{"compound": "Bi3Mg2Sr2", "space_group": "C2/m", "method": "r2SCAN+rVV10", "mean electron effective mass [electron masses]": 0.21}
{"compound": "RbO2F2", "space_group": "P-1", "method": "r2SCAN+rVV10", "mean electron effective mass [electron masses]": 41.00}
{"compound": "C7H7N3O2", "space_group": "Pc", "method": "r2SCAN+rVV10", "mean electron effective mass [electron masses]": 2.90}
{"compound": "Bi2MoO6", "space_group": "Pca21", "method": "r²SCAN", "mean electron effective mass [electron masses]": 2.10}
{"compound": "Nd4N2Se3", "space_group": "C2/c", "method": "r²SCAN", "mean electron effective mass [electron masses]": 0.86}
{"compound": "BaHgO2", "space_group": "P6322", "method": "r²SCAN", "mean electron effective mass [electron masses]": 0.59}
{"compound": "Cs2Y2SeS3", "space_group": "P3m1", "method": "r2SCAN+rVV10", "mean electron effective mass [electron masses]": 0.51}
{"compound": "Li13P4N10Br3", "space_group": "Fm-3m", "method": "r²SCAN", "mean electron effective mass [electron masses]": 0.76}
{"compound": "Rb6HgSe4", "space_group": "P63mc", "method": "r2SCAN+rVV10", "mean electron effective mass [electron masses]": 0.33}
{"compound": "GdH3", "space_group": "P-3c1", "method": "r²SCAN", "mean electron effective mass [electron masses]": 0.49}
{"compound": "CsFe(SeO3)(SeO4)", "space_group": "R32", "method": "r2SCAN+U", "mean electron effective mass [electron masses]": 11.00}
{"compound": "SnCdBr4", "space_group": "C2/m", "method": "r2SCAN+rVV10", "mean electron effective mass [electron masses]": 0.58}